First-principles data

According to HSE06, non-crystalline In-Mg-Zn oxide with In, Mg and Zn in a 3:1:2 molar ratio (remark: a learned potential made the glass; this method's gaps are too narrow, to judge by measurements; larger cells give narrower gaps) has a computed gap with tail states of 2.11 eV.